First-principles data

disordered RuO2 layer on Ru(0001), with 3.8 OH per nm² (a model of ruthenium's native oxide) versus amorphous SiO2 with 4.1 OH per nm², initial uptake of MoCl5 with no inhibitor, 10 Pa precursor partial pressure / transition-state theory on optB88-vdW//r2SCAN+rVV10 (no better than guessing on published processes) (remark: r2SCAN+rVV10 missed its lab check on sticking probabilities; first steps on ideal surfaces, not a film's selectivity; one patch of a glass that a learned potential made; the slab has a lower form; this approach missed its lab check on selectivity; uptake on SiO2 may be too low; uptake on oxidised Ru may be too high) / log10(rate on oxidised Ru / rate on SiO2) at 250 °C 0.0